* InGaS2 (indium gallium sulfide), 2D sheet: DFT-LDA (remark: doubtful) conduction band minimum below the vacuum level 4.5 eV
* tin(IV) sulfide (SnS2), 2D sheet, two layers, parallel, S over Sn: DFT-LDA conduction band minimum below the vacuum level 5.7 eV
* WSSe, 2D sheet, two layers, turned 180°, Se over W: HSE06@PBE (remark: doubtful) conduction band minimum below the vacuum level 4.4 eV
* BiSbSTe2, 2D sheet, two layers, turned 180°, Te over Te: DFT-LDA (remark: doubtful) conduction band minimum below the vacuum level 5.8 eV
* Al2TeSe, 2D sheet, two layers, parallel, Se over Te: PBE+D3(BJ) (remark: doubtful) conduction band minimum below the vacuum level 3.7 eV
* GaTe, sheet, two layers, turned 180°, Te over a hollow: PBE+D3 conduction band minimum below the vacuum level 4.0 eV
* SbGaSe2S, 2D sheet: PBE+D3 (remark: doubtful) conduction band minimum below the vacuum level 4.8 eV
* Bi2SeTe2, 2D sheet, two layers, parallel, Te over Se: MS2 (remark: doubtful) conduction band minimum below the vacuum level 5.3 eV
* WSeTe, 2D sheet, two layers, parallel, Te over Se: DFT-LDA (remark: doubtful) conduction band minimum below the vacuum level 4.7 eV
* hafnium diselenide (HfSe2), 2D sheet, two layers, turned 180°, Se over Hf: DFT (PBE) (remark: doubtful) conduction band minimum below the vacuum level 5.0 eV
* platinum(IV) oxide (PtO2), 2D sheet, two layers, turned 180°, O over O: HSE06@PBE conduction band minimum below the vacuum level 5.0 eV
* InGaSeTe, 2D sheet: PBE+D3(BJ) (remark: doubtful) conduction band minimum below the vacuum level 4.2 eV
* GST124 (GeSb2Te4), 2D sheet, two layers, turned 180°, Te over a deeper Te: r2SCAN meta-GGA (remark: doubtful) conduction band minimum below the vacuum level 4.1 eV
* tungsten disulphide (WS2), 2D sheet, two layers, parallel, S over W: HSEsol (remark: doubtful) conduction band minimum below the vacuum level 3.8 eV
* indium monotelluride (InTe), 2D sheet, two layers, parallel, Te over Te: RPBE+D3(BJ) conduction band minimum below the vacuum level 3.8 eV
* InSe, sheet: PBEsol+D3(BJ) conduction band minimum below the vacuum level 4.2 eV
* molybdenum disulphide (MoS2), 2D sheet, two layers, turned 180°, S over a hollow: HSE06 hybrid DFT conduction band minimum below the vacuum level 4.0 eV
* gallium(II) selenide (GaSe), 2D sheet, two layers, turned 180°, Se over Se: PBE+D3(BJ) conduction band minimum below the vacuum level 3.9 eV
* AsSbSe2Te, 2D sheet, two layers, turned 180°, Se over Te: r2SCAN+D3(BJ) (remark: doubtful) conduction band minimum below the vacuum level 4.8 eV
* Ga2SeS, 2D sheet: optB88-vdW (remark: doubtful) conduction band minimum below the vacuum level 4.3 eV
* SnBiSbTe4, 2D sheet, two layers, parallel, Te over Bi: rev-vdW-DF2 (remark: doubtful) conduction band minimum below the vacuum level 4.5 eV
* titanium(IV) sulfide (TiS2), 2D sheet: r2SCAN meta-GGA conduction band minimum below the vacuum level 5.8 eV
* cadmium(II) chloride (CdCl2), 2D sheet: PBE+D3(BJ) conduction band minimum below the vacuum level 4.0 eV
* platinum diselenide (PtSe2), 2D sheet: WC conduction band minimum below the vacuum level 4.3 eV